Simulation summary

optB86b-vdW on r2SCAN geometries run on Mo (Im-3m, no. 229), Bi diffusion by exchange with a vacancy, on Mo's site, paired with a vacancy of Mo (remark: not checked against measurements) finished: barrier to long-range 3D migration = 1.79 eV, highest transition-state energy among the impurity hops, referenced to the ground-state impurity–vacancy complex = 0.31 eV, solute–vacancy binding energy (positive = attractive) = 0.94 eV
optB88-vdW on rev-vdW-DF2 geometries run on bare ZrN(100) surface, ordered monolayer of the phosphonic acid C18H39O3P (R-PO(OH)2 → RPO3H* + ½ H2, R = octadecyl), 4.77 molecules per nm², 1 per cell (remark: not checked against measurements) finished: per-molecule reaction energy ΔEr (from the uncoated surface and gaseous reactant, ΔEr < 0 favorable) = -6.11 eV
PBE0-D3(BJ)/SMD//B3LYP-D4 run on aqueous cleavage of the Ge-Ge bond of GeH-Ge at a corner of a ten-atom cage cut from germanium and capped with H, as on a (111) face (a cluster model of germanium) by F⁻, 3 further explicit waters, etchant at 1 mol/L, an alternative to the lowest path found, direct path with no adduct (remark: this method missed its lab check; rough, as a constrained structure stands in for a saddle; ωB97M-V's barriers for Ge and SiGe are far above those from measured etch rates) finished: activation free energy at 25 °C (largest rise from the reactants or any earlier minimum) = 172.9 kJ/mol
DFT-PBEsol run on β-phase Si3N4 (0001) surface with areal densities of 6.0 NH2/nm² and 6.0 NH/nm², band of the antisymmetric Si-N stretch of N bonded to Hf and two Si (one mode per cell) at the reacting site after the step N-HfCl(NH2)2* + NH3 → N-Hf(NH2)3* + HCl (earlier: HfCl4 binds at N-H and loses Cl as HCl, then NH3 replaces the grafted group's Cl with NH2, releasing HCl (twice)), 1.5 nm² cell (remark: the product may have lower forms) finished: d_avg of the bonds involved in the stretching mode = 1.704 angstrom